Crystal  Symmetry  Functional  Result
Na2BaNb2O7  Imm2  r²SCAN  electron effective mass 1.20 m_0
HfSnSe3  Pnma  r2SCAN+rVV10  C44 14.3 GPa; C55 17.7 GPa; C66 27.9 GPa
TiPd8Sn2  C2/m  r²SCAN  Drude plasma energy ħΩ_p 3.04 eV; rms Fermi velocity ⟨v_F²⟩^(1/2) 3.53 ×10⁵ m/s; product of resistivity and mean free path 21.0 ×10⁻¹⁶ Ω m²; smallest intraband plasma frequency 2.67 eV; maximum plasma frequency 3.55 eV; ρλ product along the best axis 15.8 ×10⁻¹⁶ Ω m²
YI2F  Immm  HSE06  calculated smallest direct gap 3.54 eV; calculated electronic band gap Eg with SOC included 3.20 eV; calculated lowest direct bandgap including spin-orbit interaction 3.44 eV